At the PET-OMAD-S (machine-learned potential) level, TaPt2Si [Pmc21, No. 26] (remark: without LO-TO splitting) shows a top zone-centre optical mode of 344 cm-1.

At the PBEsol level, Cu5W [P6322, No. 182] (remark: doubtful: the average over energy may be far from the value at the Fermi level itself, and can even change the other way) shows a density of states N(E) averaged over approximately E_F ± 0.4 eV of 0.661 states/eV per atom.